Simulation summary

PbCd2ZnSe4 in Cm, Li substituting for Zn, 1 in 4 by DFT (PBEsol) (remark: doubtful) => net spin moment of the cell 0.212 μB, largest spin moment on one atom 0.029 μB
β-BiO4Ta, strontium dopant on a tantalum site (site 1 of 2), 1 of 4 replaced by DFT (r2SCAN) => net spin moment of the cell 1 μB, largest spin moment on one atom 0.226 μB